Simulation summary

Calculations on MgTi2Ir2CuAl2 [P-4m2] with r2SCAN meta-GGA yield an interband part of Im ε(ω) at a photon energy of 3 eV of 15 and an interband part of Im ε(ω) at a photon energy of 5 eV of 13. With r2SCAN meta-GGA, we obtain for Au8AlGe2 [Immm] an interband part of Im ε(ω) at a photon energy of 0.5 eV of 106, an interband part of Im ε(ω) at a photon energy of 0.75 eV of 77, an interband part of Im ε(ω) at a photon energy of 1 eV of 66, an interband part of Im ε(ω) at a photon energy of 1.25 eV of 42, an interband part of Im ε(ω) at a photon energy of 1.5 eV of 33 and an interband part of Im ε(ω) at a photon energy of 2 eV of 22. Calculations on Pd3CdH [Pm-3m] with r2SCAN meta-GGA yield an interband part of Im ε(ω) at a photon energy of 3 eV of 8.9 and an interband part of Im ε(ω) at a photon energy of 5 eV of 3.5. Calculations on HgBiSb [C2/m] with r2SCAN+rVV10 yield an interband part of Im ε(ω) at a photon energy of 0.5 eV of 300, an interband part of Im ε(ω) at a photon energy of 0.75 eV of 126, an interband part of Im ε(ω) at a photon energy of 1 eV of 47, an interband part of Im ε(ω) at a photon energy of 1.25 eV of 42, an interband part of Im ε(ω) at a photon energy of 1.5 eV of 30 and an interband part of Im ε(ω) at a photon energy of 2 eV of 8.6.